Simulation summary

At the rev-vdW-DF2 level, a single Ta adatom on clean Ge(100)-p(2×2) with buckled dimers (surface reaction allowed) (remark: the same calculation in r2SCAN+rVV10 missed its lab check; may include a change of the surface itself; it reacts with the surface, and a lower structure may well be missing) shows an Eb = E_slab + E_atom − E_slab+atom of 6.62 eV.
According to RPBE, a single In atom adsorbed on clean TiN(111) with Ti as the outermost layer (not reacted with the substrate) (remark: the same calculation in r2SCAN+rVV10 missed its lab check; the program warned about an electronic state; the slab's magnetism may be an artefact) has an Eb = E_slab + E_atom − E_slab+atom of 2.55 eV.
At the rev-vdW-DF2 level, a single Ir adatom on Si(100)-(2×1), with one F on each dimer atom (including any reaction with the surface) (remark: the same calculation in r2SCAN+rVV10 missed its lab check; an atom lies within the surface; it reacts with the surface, and a lower structure may well be missing) shows an Eb = E_slab + E_atom − E_slab+atom of 6.20 eV.
According to r2SCAN+rVV10, a single Co adatom on Si0.5Ge0.5(100)-(2×1), with one H on each dimer atom (including any reaction with the surface) (remark: this method missed its lab check; an atom lies within the surface; it reacts with the surface, and a lower structure may well be missing) has an Eb = E_slab + E_atom − E_slab+atom of 3.25 eV.